- ordered Cd0.25Zn0.75Te0.5Se0.5 (Pmm2): DFT (PBEsol) average volume per atom 26.4 A^3/atom